Computed values

compound  symmetry  system  theory  remark  result
BaGeB2S6  P1  -  r2SCAN  without LO-TO splitting  maximum zone-center phonon frequency (no LO-TO splitting) 699 cm⁻¹
Sr5P8  C2/m  at 300 K  r²SCAN+rVV10  -  median mean free path of heat carriers 25 nm; median heat-carrier speed 2.5 km/s; κ-weighted median phonon relaxation time 9.7 ps
Ir2NbAl  P4/mmm  -  PBEsol with spin–orbit coupling  -  superconducting pairing gap 0.12 meV; superconducting gap spread 120 %; λL 38 nm; ξ 830 nm; phonon-enhanced Sommerfeld coefficient 6.2 mJ/(K² mol of formula units); N_↑(EF) + N_↓(EF) 0.45 per eV per atom
SnP2S6  R3  -  r²SCAN+rVV10 and r²SCAN  -  Fröhlich coupling constant α for electrons 0.859; binding energy of the electron polaron 26 meV; electron effective mass including polaronic renormalisation 0.53 m₀; Fröhlich electron-phonon coupling parameter for holes 1.42; stabilisation energy of the hole polaron 42 meV; m* (hole polaron) 1.6 m₀